film of cubic scandium monoselenide (100) on cubic gallium nitride (110)
functional: r2SCAN+rVV10 with HSE06 band edges
remark: this method failed a lab check: a barrier's change between two metals on one substrate
electron barrier: 0.738 eV
hole barrier: 2.27 eV

Ag(111) on HfO2(100) (polar orthorhombic hafnia structure)
functional: r2SCAN+rVV10
spacing: 2.21 Å

tetragonal Nb<sub>5</sub>Se<sub>4</sub>(100)/cubic zirconia(110), fit 2
functional: r2SCAN+rVV10
remark: this method failed a lab check: work of separation
work of separation: 0.679 J/m²

cubic zirconia(111)/trigonal hafnium disulfide (0001) stack
functional: r2SCAN+rVV10 with HSE06 band edges
valence offset (film less substrate): -0.420 eV
conduction offset (film less substrate): 2.73 eV